When an O-vacancy–H complex near the interface of SiO$_2$ on the basal polar faces of 4H-SiC (5.0 Å deep in amorphous SiO$_2$ measured from interface 1, SiO$_2$ on the (0001) Si face of 4H-SiC) is calculated with TASK (remark: one site in one model; the same calculation in HSE06 missed its lab check), the (+1/0) charge transition level above the VBM of 4H-SiC is 1.64 eV and the (0/-1) charge transition level above the VBM of 4H-SiC is 2.78 eV.